First-principles data

With HSE06, we obtain for a two-dimensional crystal of ordered InSe0.5S0.5 (remark: doubtful) a CBM depth below vacuum of 4.09 eV.
Calculations on a two-dimensional crystal of ordered In0.5Ga0.5O with r2SCAN (remark: doubtful) yield a CBM depth below vacuum of 6.48 eV.
With r2SCAN, we obtain for a two-dimensional crystal of PtZrTiS6 (on the lattice of HfZrTiS6) a CBM depth below vacuum of 5.37 eV.
Calculations on a sheet of W2SSe3 with HSE06@PBE (remark: doubtful) yield a CBM depth below vacuum of 3.03 eV.
Calculations on a two-dimensional crystal of ordered Sn0.5Ge0.5Te with rev-vdW-DF2 yield a CBM depth below vacuum of 3.97 eV.
With rVV10, we obtain for a two-dimensional crystal of In3AlGa2Se6 (+1.2% biaxial strain in its plane) (remark: doubtful) a CBM depth below vacuum of 4.92 eV.
With HSE06@PBE, we obtain for a two-dimensional crystal of GaSe (-0.8% biaxial strain in its plane) a CBM depth below vacuum of 3.20 eV.
Calculations on a sheet of ZnAl2Se4 (on the lattice of ZnAl2S4) with SCAN yield a CBM depth below vacuum of 3.34 eV.
Calculations on a two-dimensional crystal of InTe (+1% biaxial strain in its plane) with LDA yield a CBM depth below vacuum of 4.11 eV.
Calculations on a two-dimensional crystal of Zr3SSe5 with HSE06 yield a CBM depth below vacuum of 4.92 eV.
With PBE, we obtain for a two-dimensional crystal of PtSe2 a CBM depth below vacuum of 4.34 eV.
Calculations on a sheet of MgCdCl4 (+0.75% biaxial strain in its plane) with PBEsol yield a CBM depth below vacuum of 3.64 eV.
With PBEsol, we obtain for a two-dimensional crystal of WS2 (+3% biaxial strain in its plane) a CBM depth below vacuum of 4.34 eV.
Calculations on a sheet of InS (+1.5% uniaxial strain along a shortest lattice vector) with HSE06@PBE yield a CBM depth below vacuum of 4.22 eV.
With LDA, we obtain for a sheet of Sn3SO6 (on the lattice of Pb3SO6) a CBM depth below vacuum of 3.79 eV.
With PBE, we obtain for a sheet of Al2SeS (-1% biaxial strain in its plane) a CBM depth below vacuum of 3.93 eV.
Calculations on a sheet of SnCdSe2 with r2SCAN (remark: doubtful) yield a CBM depth below vacuum of 3.95 eV.
Calculations on a two-dimensional crystal of GeSb2Te4 (+2% biaxial strain in its plane) with HSE06 (remark: doubtful) yield a CBM depth below vacuum of 4.53 eV.
With PBE, we obtain for a two-dimensional crystal of YAsSe2Te (remark: doubtful) a CBM depth below vacuum of 5.61 eV.
With PBE, we obtain for a two-dimensional crystal of HfSnSeS3 (-1.6% uniaxial strain in its plane, at right angles to a shortest lattice vector) a CBM depth below vacuum of 6.13 eV.
Calculations on a two-dimensional crystal of InGaSSe (+2% uniaxial strain along a shortest lattice vector, other dimensions held) with PBEsol+D3(BJ) (remark: doubtful) yield a CBM depth below vacuum of 4.41 eV.
Calculations on a two-dimensional crystal of Bi2Sb4Te9 with r2SCAN yield a CBM depth below vacuum of 4.29 eV.
Calculations on a two-dimensional crystal of Hf3S2Se2Te2 (+1% biaxial strain in its plane) with r2SCAN yield a CBM depth below vacuum of 4.85 eV.
Calculations on a two-dimensional crystal of TaIrTe4 with PBEsol (remark: doubtful: the k-points may have missed a band edge, or a crossing of bands) yield a CBM depth below vacuum of 4.23 eV.